monoclinic Sn3GeSi2N8 in Pm, no. 6 by DFT (PBE) (remark: doubtful) → hole mass (harmonic mean over directions) 1.949 m_e
hexagonal SrLa3As3S in P-6m2, no. 187 by RPBE → hole mass (harmonic mean over directions) 0.348 m_e
WMoS4 in R3m, -1.2% biaxial strain in the (0001) plane by GFN1-xTB (tight binding) (remark: doubtful: it relaxed to a cell whose proportions differ from the given one's by over 8%) → hole mass (harmonic mean over directions) 0.724 m_e, energy relative to the unstrained cell 3.501 meV/atom, mean in-plane stress, positive in tension -2.747 GPa
tetragonal magnesium tungsten oxide MgWO4 in I41/amd, no. 141 by r2SCAN meta-GGA → hole mass (harmonic mean over directions) 3.302 m_e
orthorhombic B4N3P in Pmm2, no. 25 by DFT-LDA → hole mass (harmonic mean over directions) 0.449 m_e
rhombohedral In8TeSSe6 in R3m, no. 160, -3% biaxial strain parallel to (0001), zero out-of-plane strain by PBEsol+D3(BJ) → hole mass (harmonic mean over directions) 0.241 m_e
rhombohedral zinc tin oxide ZnSnO3 in R32, no. 155 by DFT (PBEsol) → hole mass (harmonic mean over directions) 1.656 m_e, shear modulus (Hill average) 56.47 GPa, Young's modulus (Hill average) 152.6 GPa, elastic constant C11 273.6 GPa, elastic constant C12 153.5 GPa
rhombohedral Mg2TiGeO6 in R3, no. 146 by DFT (PBEsol) → hole mass (harmonic mean over directions) 1.541 m_e, shear modulus (Hill average) 90.08 GPa, Young's modulus (Hill average) 230.8 GPa, elastic constant C11 333.7 GPa, elastic constant C12 144.1 GPa